Computed values

Formula & Symmetry & Case & Method & Remark & Result \\
\hline
hexagonal lutetium scandate(11-20) slab & P63/mmc & 5.3 Å thick film & hybrid DFT (HSE06) & - & γ_surf 1.48 J/m^2 \\
tetragonal VWGeSi3(110) slab & P4mm & 9.0 Å thick film & DFT (r2SCAN) & - & DOS within ~0.2 eV of EF 0.628 states/eV per atom \\
CaFAt & - & Na substituting for Ca (Na_Ca) in a sheet, site fraction 1/8 & DFT (PBEsol) & doubtful & net spin magnetisation per cell 0.487 μB; highest spin moment of any atom 0.102 μB \\
tetragonal NiAu4Cu5(110) slab & P4/mmm & 7.9 Å thick film & r²SCAN+rVV10 & - & DOS within ~0.2 eV of EF 0.387 states/eV per atom \\
trigonal Ga2Al2P3As(11-20) slab & P3m1 & 3.9 Å thick film & r²SCAN+D4 & - & electron affinity (EA) 3.71 eV \\
tetragonal Mg2CuAl(110) slab & P4mm & 4.2 Å thick film & EAM (force field) & - & γ_surf 0.79 J/m^2 \\
tetragonal LaPd2GaGe(100) slab & P4/nmm & 4.3 Å thick film & DFT (r2SCAN) & - & DOS within ~0.2 eV of EF 0.621 states/eV per atom \\
monoclinic AgTeO3 & P21/m & Hg substituting for Ag (Hg_Ag) (6-fold site), site fraction 1/8 & SCAN+rVV10 & - & theoretical maximum bandgap in the neighbourhood of the Fermi energy 1.054 eV; theoretical energy gap between occupied and unoccupied states 0.000 eV \\
MgSnSi2O7 & C2 & Ge substituting for Si, 1 in 6 & DFT (r2SCAN) & - & a-axis lattice constant 6.532 Å; lattice parameter b 8.376 Å; length of lattice vector c 4.701 Å; mean distance between the dopant and its 4 nearest neighbours 1.760 Å; relative change in mean atomic volume 0.980 % \\
cubic Y4Sb3 & I-43d & Si substituting for Sb (Si_Sb), site fraction 1/12 & DFT (PBEsol) & - & ΔE_sub 0.75 eV \\
Mn2CoS2O4 & Cm & - & r²SCAN+rVV10 & - & V/N 12.9 Å³/atom \\
La3GaSi & P21/m & - & HSEsol+SOC & - & theoretical bandgap 0.00 eV \\
tetragonal AuAg2Sn & I-4m2 & - & hybrid DFT (HSE06) & - & DOS within ~0.4 eV of EF 0.205 states/eV per atom \\
rhombohedral ScZn3AlO6 & R3m & neutral missing O atom (v_O) (site 2 of 6), 33-atom supercell, referenced to the pure elements & DFT (PBEsol) & - & E_form 3.84 eV \\
triclinic Bi2Sb4Se4Te5 & P1 & - & r²SCANh & - & theoretical maximum bandgap in the neighbourhood of the Fermi energy 0.567 eV; theoretical energy gap between occupied and unoccupied states 0.567 eV \\
orthorhombic SrAuP & Pmmm & neutral missing P atom (v_P), cell size N_atoms = 24 & WC & - & DOS within ~0.4 eV of EF 0.251 states/eV per atom \\